Simulation summary

At the r2SCAN+rVV10 level, TiFeAs [Pnma] (NSP calculation) shows an atomic volume of 13.2 Å³ per atom.
According to HSE06, Li2O [P4/nmm] has a calculated electronic band gap of 6.79 eV. Experimentally, Li2O (Fm-3m) has a band gap of 8.0 eV (single crystal).
At the r2SCAN level, Ti2Mo2AlC3 MAX phase shows a net magnetization of 0.00 μ_B/atom.
At the r2SCAN+rVV10 level, ScAsO4·2H2O [P21/c] shows a ΔE_f of -1.80 eV/atom.
According to r2SCAN, Ti9N [P63/mcm] has a net magnetization of 0.00 μ_B/atom.
According to HSE06, TiSiO4 (titanium orthosilicate) [I-4] has a calculated electronic band gap of 5.92 eV.
At the r2SCAN level, BeNi2F6 [P42/mnm] shows a net magnetization of 0.00 μ_B/atom.
According to PBEsol+DMFT at 600 K, Cu2FeI4 [I-42m] (double counting: following, kelvin: 600) has a proportion of states on the magnetic ions at that gap's poorer edge of 12 %.
According to r2SCAN+rVV10, K3AuCl2 [I4/mmm] has a modulus of elasticity in shear of 9 GPa and an elastic modulus (E) of 23 GPa.
According to PBE, Mg2CoH5 [P4/nmm] has a theoretical density of 2.87 g cm⁻³, a decomposition energy (negative if stable) of -71 meV atom⁻¹ and an atomization energy per atom of 2.68 eV/atom. As measured, Mg2CoH5 (P4/nmm) has a density of 2.82 g/cm³.
According to r2SCAN+U, TlCoF4 [P4/mmm] has a ΔE_f of -2.12 eV/atom.
According to r2SCAN, Th3P4-type Pa3As4 has a highest magnetic moment on any atom of 0.73 μB, a magnetization of 0.21 T and a magnitude of the spin polarization at the Fermi level of 87 %.